SrBiPuO6 (space group P-31c) was studied in r²SCAN+U, where its principal EFG component V_zz at the Sr site equals 2.18 ×10²¹ V/m², its Sr quadrupolar asymmetry parameter η_Q equals 0.00, its size of the Sr NMR quadrupolar coupling C_Q equals 16.1 MHz, its max. NQR freq. (Sr) equals 2.69 MHz, its principal EFG component V_zz at the Bi site equals 3.16 ×10²¹ V/m² and its Bi quadrupolar asymmetry parameter η_Q equals 0.00.

calcium tungstate (space group I41/a) was studied in r2SCAN, where its principal EFG component V_zz at the O site equals 2.42 ×10²¹ V/m², its O quadrupolar asymmetry parameter η_Q equals 0.46, its size of the O NMR quadrupolar coupling C_Q equals 1.50 MHz and its max. NQR freq. (O) equals 0.432 MHz.